Q: What does DFT-r2SCAN give for an O atom (bonded to 1 In, 1 Ga and 1 Zn; 2.75 Å from the defect) at interstitial H (charge +1; as a hydroxyl; nearest metals In at 2.6 Å, Ga at 2.6 Å, In at 3.0 Å, Ga at 3.0 Å and Zn at 3.5 Å) in amorphous InGaZnO4 of low density (5.53 g/cm³) (remark: not checked against measurements; a learned potential made the glass; includes a lasting rearrangement of the glass; without the cell's charged background, about 0.2 eV higher per unit of positive charge; with the core hole its sign may differ)?
A: The initial-state ΔBE(O 1s) vs. the O mean in the defect-free film is 0.05 eV and the initial-state O 1s core-level binding energy shift relative to the same atom in the defect-free structure is 0.18 eV.